K₂ZnGeCl₆ [#146], +3% biaxial strain in the (10-10) plane, other dimensions held; B3LYP; lowest zone-center optical phonon frequency (negative if imaginary): 35.80 cm-1